Calculated properties

At the HSE06 on r2SCAN geometries level, an In atom (bonded to 4 O and 1 H; to 4 O without the defect; 2.15 Å from the defect) at interstitial H (charge -1; as H on metal; nearest metals Zn at 1.6 Å, In at 2.1 Å, Zn at 2.8 Å, In at 3.0 Å and Ga at 3.3 Å) in InGaZnO<sub>4</sub> in the amorphous phase (remark: such values missed their lab check, which had only other elements; a learned potential made the glass; usually not the lowest form at this charge) shows a ¹¹⁵In NMR quadrupolar coupling parameter C_Q of -117 MHz.